Ag2CdGeS4 in Pna21, Pb substituting for Ge, 1 in 4 / PBEsol+D3 (remark: doubtful: it includes the strain energy of another functional's geometry) / ΔE$_{sub}$ 1.17 eV
orthorhombic copper zinc silicon selenide (Cu$_{2}$ZnSiSe$_{4}$) in Pmn2$_{1}$, point defect Sb$_\text{Cu}$, 1 out of 8 / AM05 (remark: doubtful: it includes the strain energy of another functional's geometry) / ΔE$_{sub}$ 2.34 eV